DFT results

the reaction Cu(dmap)2* → Cu(CH3N(CH3)CH2CH(CH2)O)(dmap)* + H* on Al-terminated θ-CuAl2(001), dmap: 1-dimethylamino-2-propoxide by harmonic transition-state theory on rev-vdW-DF2 (remark: this method missed its lab check on barriers) → log10(k_1/s⁻¹), forward step, T = 200 °C -2.3, log10(k_1/s⁻¹), forward step, T = 300 °C 0.3, log10(k_1/s⁻¹), forward step, T = 400 °C 2.1, log10 of the reactive sticking coefficient at 300 °C 0.0
W(CH3)Cl4* + H* → WCl4* + CH4* on W(110) by harmonic transition-state theory on optB88-vdW//rev-vdW-DF2 (remark: the same calculation in rev-vdW-DF2 missed its lab check on barriers; the path may rise further; only an estimate, as no saddle converged) → log10 of the site-normalized forward rate constant in s⁻¹ at unit coverages, 200 °C -1.6, log10 of the site-normalized forward rate constant in s⁻¹ at unit coverages, 300 °C 1.0, log10 of the site-normalized forward rate constant in s⁻¹ at unit coverages, 400 °C 2.9, log10 of the site-normalized backward rate constant in s⁻¹ at unit coverages, 300 °C -0.2
reaction Rh(acac)3* + H* → Rh(acac)2* + Hacac* on Rh(111) precovered with 7.6 H per nm², 1.57 nm² cell, Hacac: acetylacetone (enol), acac: acetylacetonate by harmonic transition-state theory on rev-vdW-DF2 (remark: this method missed its lab check on clean surfaces' barriers; the barrier may be too high, as the path starts above the reactants' lowest state; DFT didn't follow the whole path; may be too fast, as any rise to the separated fragments isn't counted) → log10 of the site-normalized forward rate constant in s⁻¹ at unit coverages, 200 °C -5.2, log10 of the site-normalized forward rate constant in s⁻¹ at unit coverages, 300 °C -1.6, log10 of the site-normalized forward rate constant in s⁻¹ at unit coverages, 400 °C 0.9
the reaction Al(CH3CH(CH2)CH3)I* → Al(CH3CH(CH2)CH3)* + I* on Al-terminated γ-TiAl(110) by harmonic transition-state theory on r2SCAN+rVV10//rev-vdW-DF2 (remark: the same calculation in rev-vdW-DF2 missed its lab check on barriers; the slab's lower magnetic state isn't used) → log10(k_1/s⁻¹), forward step, T = 200 °C 11.8, log10(k_1/s⁻¹), forward step, T = 300 °C 11.9, log10(k_1/s⁻¹), forward step, T = 400 °C 12.0, log10 of the site-normalized backward rate constant in s⁻¹ at unit coverages, 300 °C 11.8
H transfer from NH3* to Me-amd* to form HMe-amd* and NH2* on Ru(10-15), HMe-amd: N,N'-dimethylacetamidine, Me-amd: N,N'-dimethylacetamidinate by harmonic transition-state theory on rev-vdW-DF2 (remark: this method missed its lab check on barriers) → log10 of the site-normalized forward rate constant in s⁻¹ at unit coverages, 200 °C 3.8, log10 of the site-normalized forward rate constant in s⁻¹ at unit coverages, 300 °C 5.1, log10 of the site-normalized forward rate constant in s⁻¹ at unit coverages, 400 °C 6.0, log10 of the site-normalized backward rate constant in s⁻¹ at unit coverages, 300 °C 5.8
the reaction Al(Me-amd)(C2H5)* → Al(C2H5)* + Me-amd* on Al-terminated RuAl(100), Me-amd: N,N'-dimethylacetamidinate by harmonic transition-state theory on r2SCAN+rVV10//rev-vdW-DF2 (remark: the same calculation in rev-vdW-DF2 missed its lab check on barriers) → log10(k_1/s⁻¹), forward step, T = 200 °C 5.5, log10(k_1/s⁻¹), forward step, T = 300 °C 7.1, log10(k_1/s⁻¹), forward step, T = 400 °C 8.2, log10 of the site-normalized backward rate constant in s⁻¹ at unit coverages, 300 °C 8.3
*AlHI → *AlH + *I on Al3Ta(110) (Al-terminated) by harmonic transition-state theory on optB88-vdW//rev-vdW-DF2 (remark: the same calculation in rev-vdW-DF2 missed its lab check on barriers) → log10(k_1/s⁻¹), forward step, T = 200 °C 8.5, log10(k_1/s⁻¹), forward step, T = 300 °C 9.2, log10(k_1/s⁻¹), forward step, T = 400 °C 9.7, log10 of the site-normalized backward rate constant in s⁻¹ at unit coverages, 300 °C 11.6
surface reaction iPr-amd(ads) + CH3CH2OH(ads) → HiPr-amd(ads) + CH3CH2O(ads) on Cu(111), HiPr-amd: N,N'-diisopropylacetamidine, iPr-amd: N,N'-diisopropylacetamidinate by harmonic transition-state theory on r2SCAN+rVV10//rev-vdW-DF2 (remark: the same calculation in rev-vdW-DF2 missed its lab check on barriers) → log10 of the site-normalized forward rate constant in s⁻¹ at unit coverages, 200 °C 11.7, log10 of the site-normalized forward rate constant in s⁻¹ at unit coverages, 300 °C 11.6, log10 of the site-normalized forward rate constant in s⁻¹ at unit coverages, 400 °C 11.5, log10 of the site-normalized backward rate constant in s⁻¹ at unit coverages, 300 °C 9.6